Simulation summary

| crystal | system | method | remark | result |
|---|---|---|---|---|
| amorphous multicomponent oxide with In, Ga and Zn cations in a mole ratio of 1:3:2 | Ga atom (bonded to 4 O; 3.74 Å from the defect) at an O vacancy holding one H (charge +1; as H on metal; the missing O was bonded to 2 Ga and 1 Zn; nearest metals Ga at 2.0 Å, Ga at 2.0 Å, Zn at 2.9 Å, Ga at 3.2 Å and Ga at 3.3 Å) | DFT (r2SCAN) | not checked against measurements; a learned potential made the glass; without the cell's charged background, about 0.2 eV higher per unit of positive charge; with the core hole its sign may differ | Ga 1s binding energy shift in the initial-state approximation, relative to the Ga mean in the pristine film 0.14 eV; Ga 1s binding energy shift without final-state effects, relative to the same atom in the absence of the defect -0.02 eV |
| amorphous multicomponent oxide with In, Ga and Zn cations in a mole ratio of 2:1:3 | Ga atom (bonded to 4 O; 3.21 Å from the defect) at an O vacancy holding two H (charge 0; as two H on metals; the missing O was bonded to 1 In, 1 Ga and 2 Zn; nearest metals Ga at 1.9 Å, Zn at 2.1 Å, Zn at 2.1 Å, In at 2.4 Å and Zn at 3.3 Å) | DFT (r2SCAN) | not checked against measurements; a learned potential made the glass; with the core hole its sign may differ | Ga 1s binding energy shift in the initial-state approximation, relative to the Ga mean in the pristine film 0.18 eV; Ga 1s binding energy shift without final-state effects, relative to the same atom in the absence of the defect -0.02 eV |
| amorphous indium-gallium oxide (2:1 In:Ga) | Ga atom (bonded to 4 O; 2.64 Å from the defect) at an O vacancy holding two H (charge 0; as two H on metals; the missing O was bonded to 3 In and 1 Ga; nearest metals Ga at 1.9 Å, In at 2.2 Å, In at 2.3 Å, In at 2.5 Å and In at 3.4 Å) | DFT (r2SCAN) | not checked against measurements; a learned potential made the glass; with the core hole its sign may differ | Ga 1s binding energy shift in the initial-state approximation, relative to the Ga mean in the pristine film 0.17 eV; Ga 1s binding energy shift without final-state effects, relative to the same atom in the absence of the defect 0.10 eV |
| amorphous multicomponent oxide with In, Ga and Zn cations in a mole ratio of 1:3:6 | Ga atom (bonded to 4 O; 3.64 Å from the defect) at an O vacancy holding one H (charge -1; as H on metal; the missing O was bonded to 1 Ga and 3 Zn; nearest metals Ga at 1.7 Å, Zn at 2.0 Å, Zn at 2.7 Å, Zn at 3.1 Å and Zn at 3.2 Å) | DFT (r2SCAN) | not checked against measurements; a learned potential made the glass; it may ionize in a larger cell; metals trap two of the electrons, and in HSE06 such forms are almost never as stable as charge +1; without the cell's charged background, about 0.2 eV higher per unit of positive charge; with the core hole its sign may differ | Ga 1s binding energy shift in the initial-state approximation, relative to the Ga mean in the pristine film 0.27 eV; Ga 1s binding energy shift without final-state effects, relative to the same atom in the absence of the defect 0.10 eV |
| amorphous multicomponent oxide with In, Ga and Zn cations in a mole ratio of 10:1:1 | Ga atom (neighbours O at 1.86, 1.87, 1.90, 2.00 and 2.12 Å; nearest metal In at 3.05 Å), defect-free, quenched sample 1 | DFT (r2SCAN) | not checked against measurements; a learned potential made the glass | Ga 1s binding energy shift in the initial-state approximation, relative to the Ga mean in the pristine film -0.01 eV |
| amorphous In-Ga-Zn oxide (In:Ga:Zn = 4:2:3) | Ga atom (bonded to 4 O; 3.07 Å from the defect) at interstitial H (charge -1; as a hydroxyl; nearest metals Zn at 2.5 Å, Zn at 2.5 Å, In at 2.6 Å, In at 2.9 Å and In at 3.0 Å) | DFT (r2SCAN) | not checked against measurements; a learned potential made the glass; it may ionize in a larger cell; metals trap two of the electrons, and in HSE06 such forms are almost never as stable as charge +1; without the cell's charged background, about 0.2 eV higher per unit of positive charge; with the core hole its sign may differ | Ga 1s binding energy shift in the initial-state approximation, relative to the Ga mean in the pristine film 0.05 eV; Ga 1s binding energy shift without final-state effects, relative to the same atom in the absence of the defect 0.11 eV |
| amorphous multicomponent oxide with In, Ga and Zn cations in a mole ratio of 1:1:4 | Ga atom (bonded to 4 O; 3.17 Å from the defect) at interstitial H (charge -1; as a hydroxyl; nearest metals Zn at 2.5 Å, Zn at 2.5 Å, Zn at 2.5 Å, Zn at 2.6 Å and Zn at 3.1 Å) | DFT (r2SCAN) | not checked against measurements; a learned potential made the glass; metals trap two of the electrons, and in HSE06 such forms are almost never as stable as charge +1; without the cell's charged background, about 0.2 eV higher per unit of positive charge; with the core hole its sign may differ | Ga 1s binding energy shift in the initial-state approximation, relative to the Ga mean in the pristine film 0.03 eV; Ga 1s binding energy shift without final-state effects, relative to the same atom in the absence of the defect -0.04 eV |
| low-density non-crystalline InGaZnO4 (mass density 4.75 g/cm³) | Ga atom (neighbours O at 1.79, 1.85, 1.86 and 1.94 Å; nearest metal Zn at 2.76 Å; 1.73 Å from the defect) at an O vacancy (charge +2; the missing O was bonded to 2 In and 1 Ga; nearest metals Ga at 1.7 Å, In at 2.5 Å, In at 2.7 Å, Zn at 3.1 Å and In at 3.4 Å) | DFT (r2SCAN) | not checked against measurements; a learned potential made the glass; without the cell's charged background, about 0.2 eV higher per unit of positive charge; with the core hole its sign may differ | Ga 1s binding energy shift in the initial-state approximation, relative to the Ga mean in the pristine film 0.56 eV; Ga 1s binding energy shift without final-state effects, relative to the same atom in the absence of the defect 0.56 eV |
| amorphous In-Ga-Zn oxide (In:Ga:Zn = 3:1:1) | Ga atom (bonded to 4 O; 2.93 Å from the defect) at interstitial H (charge -1; as H on metal; nearest metals In at 1.8 Å, In at 2.2 Å, Ga at 2.9 Å, In at 3.0 Å and Zn at 3.7 Å) | DFT (r2SCAN) | not checked against measurements; a learned potential made the glass; usually not the lowest form at this charge; includes a lasting rearrangement of the glass; without the cell's charged background, about 0.2 eV higher per unit of positive charge; with the core hole its sign may differ | Ga 1s binding energy shift in the initial-state approximation, relative to the Ga mean in the pristine film -0.32 eV; Ga 1s binding energy shift without final-state effects, relative to the same atom in the absence of the defect -0.12 eV |
| amorphous In-Ga oxide (In:Ga = 1:1) | Ga atom (bonded to 4 O; 3.77 Å from the defect) at an O vacancy holding two H (charge 0; as two H on metals; the missing O was bonded to 1 In and 2 Ga; nearest metals Ga at 1.9 Å, Ga at 2.0 Å, In at 2.2 Å, In at 3.5 Å and Ga at 3.7 Å) | DFT (r2SCAN) | not checked against measurements; a learned potential made the glass; with the core hole its sign may differ | Ga 1s binding energy shift in the initial-state approximation, relative to the Ga mean in the pristine film -0.08 eV; Ga 1s binding energy shift without final-state effects, relative to the same atom in the absence of the defect -0.06 eV |
| amorphous In-Ga-Zn oxide (In:Ga:Zn = 1:4:1) | Ga atom (bonded to 5 O; 3.36 Å from the defect) at interstitial H (charge -1; as H on metal; nearest metals Ga at 1.5 Å, Zn at 1.7 Å, Ga at 2.9 Å, Ga at 3.3 Å and Ga at 3.4 Å) | DFT (r2SCAN) | not checked against measurements; a learned potential made the glass; usually not the lowest form at this charge; without the cell's charged background, about 0.2 eV higher per unit of positive charge; with the core hole its sign may differ | Ga 1s binding energy shift in the initial-state approximation, relative to the Ga mean in the pristine film -0.41 eV; Ga 1s binding energy shift without final-state effects, relative to the same atom in the absence of the defect 0.07 eV |
| amorphous multicomponent oxide with In, Ga and Zn cations in a mole ratio of 2:3:1 | Ga atom (bonded to 4 O; 2.58 Å from the defect) at interstitial H (charge -1; as a hydroxyl; nearest metals Ga at 2.5 Å, Ga at 2.6 Å, Ga at 2.6 Å, In at 2.9 Å and In at 2.9 Å) | DFT (r2SCAN) | not checked against measurements; a learned potential made the glass; it may ionize in a larger cell; metals trap two of the electrons, and in HSE06 such forms are almost never as stable as charge +1; without the cell's charged background, about 0.2 eV higher per unit of positive charge; with the core hole its sign may differ | Ga 1s binding energy shift in the initial-state approximation, relative to the Ga mean in the pristine film -0.08 eV; Ga 1s binding energy shift without final-state effects, relative to the same atom in the absence of the defect 0.02 eV |
| amorphous multicomponent oxide with In, Ga and Zn cations in a mole ratio of 1:2:1 | Ga atom (neighbours O at 1.82, 1.85, 1.88 and 1.91 Å; nearest metal Ga at 2.74 Å), defect-free, quenched sample 1 | DFT (r2SCAN) | not checked against measurements; a learned potential made the glass | Ga 1s binding energy shift in the initial-state approximation, relative to the Ga mean in the pristine film 0.09 eV |
| amorphous Ga-Zn oxide (Ga:Zn = 1:5) | Ga atom (bonded to 4 O; to 5 O without the defect; 2.40 Å from the defect) at an O vacancy (charge +2; the missing O was bonded to 1 Ga and 3 Zn; nearest metals Zn at 2.1 Å, Zn at 2.2 Å, Zn at 2.3 Å, Ga at 2.4 Å and Zn at 3.5 Å) | DFT (r2SCAN) | not checked against measurements; a learned potential made the glass; includes a lasting rearrangement of the glass; without the cell's charged background, about 0.2 eV higher per unit of positive charge; with the core hole its sign may differ | Ga 1s binding energy shift in the initial-state approximation, relative to the Ga mean in the pristine film 0.32 eV; Ga 1s binding energy shift without final-state effects, relative to the same atom in the absence of the defect 0.44 eV |
| amorphous multicomponent oxide with In, Ga and Zn cations in a mole ratio of 2:2:1 | Ga atom (bonded to 4 O; 2.44 Å from the defect) at interstitial H (charge -1; as a hydroxyl; nearest metals Ga at 2.4 Å, Zn at 2.4 Å, Ga at 2.6 Å, In at 2.8 Å and Zn at 2.9 Å) | DFT (r2SCAN) | not checked against measurements; a learned potential made the glass; it may ionize in a larger cell; metals trap two of the electrons, and in HSE06 such forms are almost never as stable as charge +1; without the cell's charged background, about 0.2 eV higher per unit of positive charge; with the core hole its sign may differ | Ga 1s binding energy shift in the initial-state approximation, relative to the Ga mean in the pristine film -0.17 eV; Ga 1s binding energy shift without final-state effects, relative to the same atom in the absence of the defect 0.06 eV |
| amorphous multicomponent oxide with In, Ga and Zn cations in a mole ratio of 2:1:2 | Ga atom (bonded to 4 O; to 5 O without the defect; 2.14 Å from the defect) at an O vacancy holding one H (charge +1; as H on metal; the missing O was bonded to 1 In and 2 Ga; nearest metals Ga at 2.1 Å, Ga at 2.4 Å, In at 2.7 Å, Zn at 3.2 Å and Zn at 3.2 Å) | DFT (r2SCAN) | not checked against measurements; a learned potential made the glass; without the cell's charged background, about 0.2 eV higher per unit of positive charge; with the core hole its sign may differ | Ga 1s binding energy shift in the initial-state approximation, relative to the Ga mean in the pristine film 0.10 eV; Ga 1s binding energy shift without final-state effects, relative to the same atom in the absence of the defect 0.47 eV |